Computed values

| Crystal | Space group | Method | Energy offset between the first and second valence bands [eV] |
|---|---|---|---|
| Cs2P3 | Fddd | r2SCAN+rVV10 | 0.00 |
| KCdIrCl6 | P312 | r2SCAN+rVV10 | 0.00 |
| LaCoSeO6 | P312 | r2SCAN+U | 0.14 |
| ordered CsI0.6Br0.4 | C2/m | r2SCAN+rVV10 | 0.00 |
| C10H16BrN3 | Cc | r2SCAN+rVV10 | 0.00 |
| AuTaF6 | R-3 | r²SCAN | 0.00 |
| CsCuZnSe2 | Cmme | r2SCAN+rVV10 | 0.16 |
| PdBr3 | C2/c | r2SCAN+rVV10 | 0.00 |
| B4TeO8 | C2/c | r²SCAN | 0.18 |
| K(HF)(H2PO4) | P21/c | r²SCAN | 0.00 |
| CsK2LaV2O8 | P21/m | r²SCAN | 0.00 |
| Cs2(AsF6)Cl | R-3m | r²SCAN | 0.00 |